Simulation summary

HfSiO₄ (hafnium silicate) (space group I4₁/amd), potassium in an interstitial position (Kᵢ) | r2SCAN (remark: this charge state isn't settled) | r_min(K–O), charge state q = -1: 2.20 Å
α-quartz silica, potassium substituting for silicon (K(Si)) | DD-RSH-CAM (remark: this charge state isn't settled) | r_min(K–O), charge state q = +3: 2.46 Å | off-centre displacement of the K atom at charge +3: 2.15 Å | r_min(K–O), charge state q = +2: 2.49 Å | off-centre displacement of the K atom at charge +2: 2.03 Å | r_min(K–O), charge state q = +1: 2.48 Å | off-centre displacement of the K atom at charge +1: 2.03 Å
monoclinic ZrO2 (space group P21/c), K on Zr's site | r2SCAN | r_min(K–O), charge state q = +1: 2.33 Å | off-centre displacement of the K atom at charge +1: 0.94 Å | r_min(K–O), charge state q = 0: 2.31 Å | off-centre displacement of the K atom at charge 0: 0.20 Å | r_min(K–O), charge state q = -2: 2.33 Å | off-centre displacement of the K atom at charge -2: 0.19 Å